Calculated properties

Crystal  Space group  Case  Functional  Result
AlCo(11-20) surface  P3m1  5.3 Å thick film  r2SCAN meta-GGA  largest atomic spin magnetic moment 1.914 Bohr magnetons
Pt4Ni4Ga  I4/mmm  -  DFT (PBEsol)  calculated band gap Eg 0.0 eV